First-principles data

Σ3(112) grain boundary in W with S at both interstitial site 1 and the roomy substitutional site (2-fold supercell)
functional: PET-MAD (a learned potential)
segregation energy per defect: -1.31 eV
excess volume Vex: 1.33 Å

Σ19(116) grain boundary in Mo with S in hole 1 and O in hole 2
functional: PET-MAD (a learned potential)
segregation energy per defect: -2.53 eV
excess volume Vex: 0.725 Å

a Σ11(113) grain boundary in Rh with B in hole 1 and H in hole 2
functional: r²SCAN (our DFT code, on a learned potential's structure, mesh ang: 32)
segregation energy per defect: -0.374 eV
boundary energy γ: -0.508 J/m²

Σ11(113) grain boundary in molybdenum with sulfur occupying interstitial position 1
functional: PET-MAD (a learned potential)
segregation energy per defect: -2.49 eV
excess volume Vex: 0.546 Å

Σ11(113) grain boundary in Co with F at interstitial site 1 (2-fold supercell)
functional: PET-OMATPES (a learned potential)
segregation energy per defect: -0.701 eV
boundary energy γ: 0.0450 J/m²
excess volume Vex: 0.539 Å

a Σ3(111) grain boundary in W with its roomy atom taken out and its tight atom taken out
functional: PET-MAD (a learned potential)
segregation energy per defect: -3.17 eV
boundary energy γ: 2.37 J/m²
excess volume Vex: 0.326 Å

a Σ11(113) grain boundary in Cu with O in hole 1 and C for its roomy atom
functional: LDA (VASP, on a learned potential's structure)
segregation energy per defect: -0.925 eV
boundary energy γ: -2.51 J/m²

(213̄0) grain boundary in ruthenium with fluorine occupying interstitial position 1
functional: PET-MAD (a learned potential)
segregation energy per defect: -1.98 eV
boundary energy γ: 0.469 J/m²
excess volume Vex: 0.517 Å

(213̄0) grain boundary in ruthenium with carbon occupying interstitial position 1
functional: PET-MAD (a learned potential)
segregation energy per defect: -1.23 eV
boundary energy γ: 0.861 J/m²
excess volume Vex: 0.320 Å

Σ3(111) grain boundary in Cu with O at interstitial site 1
functional: PET-MAD (a learned potential)
segregation energy per defect: -0.3 eV
boundary energy γ: -0.842 J/m²
excess volume Vex: 0.707 Å

Cu Σ17(410) GB with S substituting for Cu at the small-volume site
functional: r²SCAN (our DFT code, relaxing)
segregation energy per defect: -0.98 eV
boundary energy γ: 0.409 J/m²
excess volume Vex: 0.820 Å
area-specific resistance (ASR): 0.6424 fΩ m²

(10-14) grain boundary in Ru, second form, with O in hole 2 and C in hole 3 and C for its tight atom
functional: PET-MAD (a learned potential, grain ang: 16, relaxed ang: 12)
segregation energy per defect: -1.10 eV
boundary energy γ: -0.321 J/m²
excess volume Vex: 0.697 Å

C-doped Cu Σ7(123) GB (interstitial positions 1 and 2 occupied)
functional: r²SCAN
segregation energy per defect: -0.803 eV
boundary energy γ: -0.114 J/m²
excess volume Vex: 0.517 Å

Cu Σ5(310) GB with interstitial C (site 2), substitutional S (loose site) and a vacancy (tight site)
functional: PET-MAD (a learned potential)
segregation energy per defect: -0.607 eV
boundary energy γ: 0.442 J/m²
excess volume Vex: 1.39 Å

Σ7 (123) CSL boundary in molybdenum with solute C in interstitial void 2
functional: PET-MAD (a learned potential)
segregation energy per defect: -1.54 eV
boundary energy γ: 0.41 J/m²
excess volume Vex: 0.245 Å

Σ13(134) iridium grain boundary with chlorine replacing the host atom at the large-volume site
functional: r²SCAN
segregation energy per defect: -2.78 eV
boundary energy γ: 0.668 J/m²
excess volume Vex: 0.893 Å
area-specific resistance (ASR): 0.8335 fΩ m²

a (20-23) grain boundary in Ru with O in hole 3
functional: LDA (Quantum ESPRESSO, on a learned potential's structure)
segregation energy per defect: -1.01 eV

a Σ9(221) grain boundary in Ir with its roomy atom taken out
functional: r²SCAN
segregation energy per defect: -1.23 eV
boundary energy γ: 1.46 J/m²
excess volume Vex: 0.412 Å
area-specific resistance (ASR): 0.6888 fΩ m²

(20-21) grain boundary in Ru with O at interstitial site 1, C at interstitial site 3 and substitutional F at the expanded site
functional: PET-MAD (a learned potential)
segregation energy per defect: -1.41 eV
excess volume Vex: 1.20 Å

Ru (101̄5) GB with S segregated to both interstice 1 and the expanded substitutional site and C to interstice 3
functional: PET-MAD (a learned potential)
segregation energy per defect: -1.08 eV
boundary energy γ: 0.116 J/m²
excess volume Vex: 0.993 Å

O-segregated Σ5(210) boundary in Co (interstitial position 1)
functional: r²SCAN
segregation energy per defect: -0.904 eV
boundary energy γ: 0.38 J/m²
excess volume Vex: 0.643 Å
area-specific resistance (ASR): 1.024 fΩ m²

Σ3(112) twin boundary in tungsten with phosphorus occupying interstitial position 1 and sulfur replacing the host atoms at the large-volume site and the small-volume site in a 3-fold supercell
functional: PET-MAD (a learned potential)
segregation energy per defect: -1.26 eV
excess volume Vex: 1.17 Å

Σ3 (111) twin boundary in iridium with silicon replacing the host atom at one spacious site per 2 boundary unit cells
functional: r²SCAN
segregation energy per defect: -0.307 eV
excess volume Vex: 0.994 Å
area-specific resistance (ASR): 0.7924 fΩ m²

Σ5(210) grain boundary in Co with Si at interstitial site 1 (2-fold supercell)
functional: PET-OMATPES (a learned potential)
segregation energy per defect: -0.829 eV
boundary energy γ: 1.03 J/m²
excess volume Vex: 0.580 Å